DFT results

Sb2STe2 (space group Pm) by HSE06+D3 -> cell length a 7.377 angstrom, cell length b 4.138 angstrom, lattice parameter c 10.30 angstrom, crystal density 5.744 g/cc, mean nearest-neighbour distance 2.732 angstrom, lattice angle β of the conventional cell 102.7 deg
Hf2SSe3 (space group P21/m), sheet, 1 layer by MACE-MPA-0+D3(BJ) (machine-learned potential) -> formation energy per atom -1.36 eV per atom
BeHgGeSe$_4$ (space group I$\bar{4}$, no. 82), $\mathrm{Si_{Ge}}$, substituted fraction x = 1/5 by ωB97X -> calculated largest energy gap near the Fermi level 5.986 eV, calculated ε(lowest unoccupied) − ε(highest occupied) 5.986 eV
CuBC$_4$N$_4$ (space group P$\bar{4}$3m, no. 215), $\mathrm{Zn_{C}}$, substituted fraction x = 1/16 by B1WC -> calculated largest energy gap near the Fermi level 2.608 eV, calculated ε(lowest unoccupied) − ε(highest occupied) 2.608 eV, total magnetization of the cell 2 μB, largest local spin magnetic moment μ$_{spin}$ 1.025 μB